clean (0001) surface of cobalt, surface Co atom (bonded to 9 Co, and to O and C of the adsorbate; 0.1 Å above the adsorbate-free surface's top heavy atom; one of 2 alike) beside reacted W(CO)6 (split into C5O5W (on Co) and CO (on Co)), coverage 1.19 per nm² | PBEsol ΔSCF on r2SCAN+rVV10 geometries (remark: its lab check passed, but had no case like this; its calibration, in a metal, may not carry over; other products may be lower; about the mean of a spin-split line) | core-level Co 2p3/2 binding energy (from the Fermi level, calibrated to one measured line) 778.15 eV
trivalent Si center back-bonded to two N atoms and one O atom near the Si(001)/Si2N2O interface, 3.5 Å into the amorphous Si2N2O from interface 1, total charge +1, reaction: among the atoms of Si-H + H on an anion, a step that breaks O-H and forms H-H | DFT-HSE06 (remark: one path at one site in one model; the H2 is bound to the site; not checked against measurements) | energy of the initial state relative to the neutral dangling bond alone, H2 in the gas and a hole at the valence edge of Si -0.63 eV
gas-phase negative ion formation via e⁻ + SiF2Cl → SiF2⁻ + Cl | ωB97M-V//ωB97X-D3(BJ) (remark: not checked against measurements) | thermochemical threshold energy at 0 K 2.27 eV
the reaction Ti(N(CH3)2)2Cl2(g) + 3 SiH3N(CH3)2(g) → TiSi2(s) + 5 CH3NCH2(g) + SiCl2(g) + 7 H2(g) | ωB97M-V with measured sublimation enthalpies and rev-vdW-DF2's formation energy of the solid (remark: this method missed its lab check) | reaction enthalpy at 298 K 7.14 eV
HfF4(100), reaction Hf(C2H5)4* → Hf vacancy + Hf(C2H5)4(g) at a top Hf atom (originally bonded to 6 F), 1.52 nm² cell | r2SCAN+rVV10 (remark: not checked against measurements) | desorption energy of the etch product 1.26 eV
gas-phase reaction CoCp(CO)2 + HF → CoF(CO)2 + CpH | transition-state theory on PBE0-D3(BJ) (remark: not checked against measurements; the products need a change of spin; the barrier from the reactants' complex may be much higher) | log10 of the rate per molecule in s⁻¹ under 100 Pa of the co-reactant (200 °C) -11.7 | log10 of the rate per molecule in s⁻¹ under 100 Pa of the co-reactant (300 °C) -9.1 | log10 of the rate per molecule in s⁻¹ under 100 Pa of the co-reactant (400 °C) -7.3
CHNC(CH3)NC adsorbed on Ni(111) | optB88-vdW//rev-vdW-DF2 (remark: the same calculation in rev-vdW-DF2 missed its lab check) | formation energy (against CH4(g), NH3(g) and H2(g)) 5.09 eV
substitutional nitrogen impurity (N_O) in amorphous In-Ga-Zn-O of composition In:Ga:Zn = 2:1:2, at an O site originally bonded to Ga at 1.90 Å, Zn at 2.05 Å, Zn at 2.05 Å, Zn at 2.05 Å, Fermi level at the conduction band minimum, against ½N2 and ½O2 | DD-PBE0 (remark: a learned potential made the glass; not checked against measurements, and a related check on crystals missed; one site in one model) | formation energy (charge +1) 4.49 eV | formation energy (charge -1) 3.61 eV
bare AlN(10-10), C atom (in C5H7O2; bonded to H and 2 C) of reacted acetylacetone (enol) (split into C5H7O2 (on Al and N) and H (on N)), coverage 1.08 per nm² | HSE06 ΔSCF on r2SCAN+rVV10 geometries (remark: not checked against measurements; other products may be lower) | core-level C 1s binding-energy shift (relative to C bonded to H and 2 C in gaseous Hacac) -2.01 eV
β-Si3N4(0001) with 6.0 NH2 and 6.0 NH per nm², etch step (*N)2SiF2 + NH3(g) → (*N)SiF2(NH2) + *NH (NH3 breaking the Si-N back bond; once the site has reacted with 1 HF; the site also has a dative bond to *NH2), 1.50 nm² cell | RPBE//r2SCAN+rVV10 (remark: r2SCAN+rVV10 missed its lab check on barriers; other bonds change too) | reverse barrier 1.93 eV
pristine surface of amorphous InGaZnO4, surface O atom (bonded to 2 Ga, and to B of the adsorbate; 0.4 Å below the adsorbate-free surface's top heavy atom) beside intact adsorbed BCl3, coverage 0.86 per nm² | PBEsol ΔSCF on r2SCAN+rVV10 geometries (remark: its lab check passed, but had no case like this; one small patch, and a learned potential made the glass; partly dissociated, with a bond stretched by over 18%; at best metastable, as a reacted form is lower) | core-level O 1s binding energy (from the vacuum level of the adsorbate-free surface, calibrated to one measured line) 537.80 eV | core-level O 1s binding-energy shift (relative to the substrate's own line) 1.72 eV
Cu3Al (space group Pmmn, no. 59), 0.2 at.% excess Al, with the a axis shorter than b | r2SCAN + transition-state theory with r2SCAN vibrations (remark: this method missed its lab check on diffusion in compounds; leaves out a mechanism that could be faster; a lower path may exist) | Arrhenius activation energy at 300 °C of the net-transport (not tracer) diffusivity of whole formula units (along c) 1.80 eV | log10 of the net-transport (not tracer) diffusivity of whole formula units in cm²/s at 100 °C (along c) -28.1 | log10 of the net-transport (not tracer) diffusivity of whole formula units in cm²/s at 300 °C (along c) -19.6 | log10 of the net-transport (not tracer) diffusivity of whole formula units in cm²/s at 400 °C (along c) -17.2 | prefactor of the net-transport (not tracer) diffusivity of whole formula units (along c) 0.0002 cm²/s | activation volume of the net-transport (not tracer) diffusivity of whole formula units (along c) 0.84 atomic volumes
rutile TiO2 with 1 Hf for Ti in 8 formula units, (101) film clamped to the lattice of IrO2, space group P-1 | DFT-PBEsol (remark: not checked against measurements; for one orientation of the dopants) | lowest zone-center optical phonon (24-atom cell, no LO-TO splitting) 45 cm-1 | highest zone-center optical phonon (24-atom cell, no LO-TO splitting) 833 cm-1
bare Cu(111), reaction Hf(OtBu)4 → C16H35HfO4* + H* (by C-H scission; Hf(OtBu)4 = tetrakis(tert-butoxo)hafnium) at a full inhibitor layer of aniline (bound by aniline → C6H6N* + ½ H2; 5.4 per nm²), 1.48 nm² cell, gas at 10 Pa | transition-state theory on optB88-vdW//r2SCAN+rVV10 (remark: not checked against measurements; a surface atom is drawn up, over an unknown barrier; from a constrained structure, not a true saddle; with estimated vibrations) | log10 of the rate constant of the reaction from the adsorbed state in s⁻¹ (250 °C) -19.0
layered hexagonal (held flat) GaN with Ca on 8.33% of the cation sites and Hf on 8.33% of the cation sites, stress-free, one quasi-random Ga40Ca4Hf4N48 cell | DFT-PBEsol (remark: not checked against measurements) | lattice constant a 3.406 Å | lattice constant c 4.666 Å
Ruddlesden–Popper (RP) compound Sr3Zr2O7, (001) film at 0% biaxial strain, space group Cmc21, the ideal Ruddlesden-Popper cell's axes a ≤ b, single domain at 0 K and fixed strain | DFT (LDA) (remark: not checked against measurements) | lowest principal static permittivity 18.2 | middle principal static permittivity 26.5 | highest principal static permittivity 31.8